Computed values

RhLa(331) surface (space group No. 225) by GGA-PBE -> γ_surf 0.67 J m-2
AuPd3Y2Ba2(001) surface (space group No. 25) by r²SCAN -> γ_surf 0.22 J m-2
UPd3S4(211) surface (space group No. 223), terminated at a different atomic plane by r2SCAN+rVV10 -> γ_surf 1.16 J m-2
SnCdPt2NdLaGe2 (space group No. 71) by GGA-PBEsol (remark: 4f moments left out) -> net magnetic moment μ 0.00 μ_B/atom
YKS2 (space group No. 166) by r²SCAN -> ρ 3.08 g/cm3, atomization energy per atom 4.91 eV atom⁻¹
0.7-µm-thick AlP layer doped at 1 × 10¹⁵ cm⁻³ by VASP (mBJ) -> VBD 49.6 V, electron ionization threshold energy 3.83 eV
hexagonal boron nitride doped with carbon at the B(0,0) and N(-1,-2) sites under an applied strain of (+2, +2)% by r2SCAN Berry phase and orbital centroids -> excited-to-ground-state difference in static dipole moment (Δμ) 12.2 D
TiLaSbO6 (space group No. 149), temperature: 300, carriers: electrons, doping: 19 by strained cells' stresses (r2SCAN+rVV10) -> P-wave modulus (AMSET input) 224 GPa
Pt2Lu2O7 (space group No. 227) by r²SCAN -> E_f -2.23 eV atom⁻¹
ZrAc2Se5 (space group No. 62) by r²SCAN -> net magnetic moment μ 0.00 μ_B/atom
HfO2: polar orthorhombic HfO2 with 1 N and 3 H added, and 1 O removed, in charge state −1, structure 421897 by our DFT code (PBEsol) -> relative energy (starting structure = 0) -0.25 eV
CuRaN (space group No. 63) by r2SCAN+rVV10 -> E_f -0.37 eV atom⁻¹
Zr2ON2 (space group No. 45) by r²SCAN -> volume 13.1 A^3/atom
PdTe3 (space group No. 166) by r2SCAN+rVV10 -> E_f -0.20 eV atom⁻¹
M'-lutetium tantalate by r²SCAN -> maximum zone-center phonon frequency with LO-TO splitting 829 cm^-1
LiTiON (space group P-3m1) by r2SCAN+rVV10 -> volume 9.8 A^3/atom
RuLi2Ge(111) surface (space group No. 216) by r²SCAN -> γ_surf 0.89 J m-2
calcium fluorosilicate (space group No. 148) by HSE06+D3 -> calculated Eg 10.23 eV
ZrHfBa2O6 (space group No. 225) by r²SCAN -> net magnetic moment μ 0.00 μ_B/atom
Pb2TeS (space group No. 166) by r2SCAN+rVV10 -> net magnetic moment μ 0.00 μ_B/atom
Sn2GaIrAc (space group No. 63) by r²SCAN -> E_f -0.67 eV atom⁻¹
cubic perovskite ZnAgF3(210) surface by r2SCAN+rVV10 -> EA (semi-local DFT) 5.00 eV, semi-local DFT ionization potential (IP) 6.94 eV
TaAsS2 (space group No. 166) by r2SCAN+rVV10 -> E_f -0.88 eV atom⁻¹
BeAcGe (space group No. 109) by r²SCAN -> ρ 7.45 g/cm3, ΔE vs. competing phases 20 meV atom⁻¹, atomization energy per atom 4.27 eV atom⁻¹, DOS at EF 0.42 per eV per atom
Be2SrN2 (space group No. 140) by r2SCAN+rVV10 -> E_f -1.27 eV atom⁻¹
CdI2-type germanium diiodide (space group No. 164) by DD-r2SCANH with spin-orbit coupling -> DD-r2SCANH minimum direct gap minus fundamental gap 0.02 eV
MoIrCu (space group P2/m) by r²SCAN -> net magnetic moment μ 0.00 μ_B/atom
CuLi3Te2 (space group No. 72) by r²SCAN -> E_f -0.86 eV atom⁻¹
Si: silicon with 3 P added and 4 Si removed, in charge state +1, structure f8c87c by our DFT code (PBEsol) -> relative energy (starting structure = 0) -1.75 eV
LuTeBr (space group No. 12) by r2SCAN+D4 -> E_f -1.76 eV atom⁻¹
WTaLiO6 (space group No. 146) by r2SCAN+rVV10 -> ρ 7.58 g/cm3, ΔE vs. competing phases 21 meV atom⁻¹, atomization energy per atom 6.63 eV atom⁻¹
TaInS2 (space group No. 166) by r²SCAN -> ρ 6.93 g/cm3, ΔE vs. competing phases 107 meV atom⁻¹, atomization energy per atom 4.97 eV atom⁻¹, DOS at EF 0.39 per eV per atom